Calculations on InGa2AlAs4 [Amm2] with DFT-r2SCAN yield an E_f of -0.5 eV atom⁻¹.